Simulation summary

With r2SCAN, we obtain for a defect pair of a substitutional Mg impurity at the Si site and a substitutional P impurity at the Si site in 4H-silicon carbide [P63mc] (4H polytype, charge -1, on the Si site with 4 C at 1.88 to 1.89 Å) (remark: such values missed their lab check) an initial-state shift in C 1s core-electron binding energy (ΔCEBE) from its perfect-crystal value, for a single atom 1.2 Å from the defect center of -0.75 eV, an initial-state C 1s BE shift vs. the perfect crystal (avg. of 2 atoms, 2.4 Å from defect center) of 0.46 eV, an initial-state ΔE_B(C 1s), defective minus perfect crystal, for a single atom 2.6 Å from the defect centre (lower signed value of 2 site types there) of -1.66 eV, a C 1s BE(defective) − BE(pristine), initial state only, single atom, higher-valued of 2 kinds of site at 2.6 Å from the defect centre of -1.56 eV, an initial-state Si 2p BE shift vs. the perfect crystal (avg. of 2 atoms, 2.6 Å from defect center) of -0.40 eV and an initial-state shift in C 1s core-electron binding energy (ΔCEBE) from its perfect-crystal value, for a single atom 3.2 Å from the defect center of 0.37 eV.